Simulation summary

At the SCAN level, cubic intermetallic MnZn$_{3}$ (Pm$\bar{3}$m) (remark: not the ground state) shows a net spin moment of 0.78 μB per atom.

At the r2SCAN level, tetragonal barium zirconium vanadium oxide (Ba$_{4}$Zr$_{3}$VO$_{12}$) (P4/mmm) shows a net spin moment of 0.05 μB per atom.

According to PBE, tetragonal Cu$_{2}$SiO$_{4}$ (I4$_{1}$/amd) (under biaxial strain of +0.8% in the (001) plane) has a net spin moment of 0.27 μB per atom.

According to PBE+U, rhombohedral LiFeC$_{2}$O$_{6}$ (R32) has a net spin moment of 0.50 μB per atom.

At the r2SCAN level, hexagonal dysprosium lanthanum ruthenium carbide (DyLaRu$_{6}$C$_{4}$) (P6/mmm) (remark: doubtful: the run may have ended in a false, metastable or unconverged electronic or spin state) shows a net spin moment of 0.40 μB per atom.

At the r2SCAN level, triclinic sodium manganese oxide (NaMnO$_{2}$) (P$\bar{1}$) (-0.5% uniaxial deformation along [001]) shows a net spin moment of 0.00 μB per atom.

At the PBEsol level, cubic intermetallic Fe$_{5}$Co$_{3}$ (Im$\bar{3}$m) shows a net spin moment of 2.28 μB per atom.

According to RPBE, cubic intermetallic MnAg (Pm$\bar{3}$m) (remark: not the ground state) has a net spin moment of 2.09 μB per atom.

At the LDA level, CdCl2-type NiCl$_{2}$ shows a net spin moment of 0.67 μB per atom.

According to PBEsol, orthorhombic iron nickel boride (FeNiB) (Fmmm) ([001] axis strained by +3%, remaining dimensions unchanged) has a net spin moment of 0.59 μB per atom.

According to LDA, tetragonal strontium manganese oxide (Sr$_{2}$Mn$_{2}$O$_{5}$) (P4/mmm) (opposite spins on successive (100) layers) has a net spin moment of 0.01 μB per atom.

According to revPBE, tetragonal intermetallic Co$_{2}$CuAl$_{2}$ (I4/mmm) has a net spin moment of 0.49 μB per atom.

According to SCAN, trigonal ordered CrSe$_{0.5}$Te$_{0.5}$ (P$\bar{3}$m1) has a net spin moment of 2.00 μB per atom.

According to PBE+U, monoclinic vanadium tin oxide (V$_{3}$Sn$_{2}$O$_{9}$) (Cc) has a net spin moment of 0.07 μB per atom.

According to SCAN, trigonal TaReS$_{2}$Se$_{2}$ (P3m1) has a net spin moment of 0.00 μB per atom.

According to PBE, LaScNiO4 (I4mm) (at 4 GPa) has a net spin moment of 0.07 μB per atom.

According to PBE, tetragonal europium tantalum oxide (EuTa$_{2}$O$_{6}$) (P4/mmm) (under biaxial strain of -0.8% in the (001) plane) has a net spin moment of 0.76 μB per atom.

At the HSEsol level, BiFeO3 (R3c) (+2% biaxial strain in the (10-10) plane) shows a net spin moment of 1.00 μB per atom. Experiment gives BiFeO3 (perovskite) a saturation moment per atom of 0.01 μB (in a saturating field, 5 K, weak ferromagnetism of canted antiferromagnet, epitaxial film, SQUID magnetometry).

According to PBEsol, MnZrO3 (R-3) (+1.6% uniaxial strain along [1-100], other dimensions held) has a net spin moment of 0.00 μB per atom.

According to r2SCAN, monoclinic vanadium platinum sulfide (VPtS$_{4}$) (P2/m) has a net spin moment of 0.19 μB per atom.

At the PBE+U level, monoclinic sodium lithium chromium oxide (NaLiCr$_{2}$O$_{4}$) (P2) shows a net spin moment of 0.00 μB per atom.

According to PBEsol, hexagonal intermetallic Co$_{2}$AlNi (P$\bar{6}$m2) has a net spin moment of 0.85 μB per atom.

According to PBE, monoclinic Mn$_{2}$PI (Cm) has a net spin moment of 0.00 μB per atom.

At the PBE level, alpha-MnTe (P6$_{3}$/mmc) (moments aligned ferromagnetically) shows a net spin moment of 2.04 μB per atom.

At the optB86b-vdW level, tetragonal intermetallic FePd$_{3}$Ni$_{3}$Al (P$\bar{4}$m2) shows a net spin moment of 0.62 μB per atom.

At the LDA level, Ag2 Ce1 Ga2 (I4/mmm) (at the lattice parameters of CeIr2Ga2) shows a net spin moment of 0.08 μB per atom.

At the PBEsol level, L12 MnPd$_{3}$ (Pm$\bar{3}$m) shows a net spin moment of 1.12 μB per atom.

At the PBE+U level, triclinic PbNiAsO$_{4}$ (P$\bar{1}$) shows a net spin moment of 0.00 μB per atom.

At the revPBE level, MnSe (I-4m2) (-3.6% biaxial strain in the (110) plane) shows a net spin moment of 0.00 μB per atom.

According to PBE, Mg3CoZn9Si5 (P-62m) has a net spin moment of 0.00 μB per atom.

According to LDA, monoclinic intermetallic Fe$_{5}$Co$_{2}$Ni$_{3}$ (P2/m) (+2% uniaxial deformation along [010]) has a net spin moment of 1.79 μB per atom.

At the PBE level, rhombohedral intermetallic CoCu$_{3}$ (R$\bar{3}$m) shows a net spin moment of 0.39 μB per atom.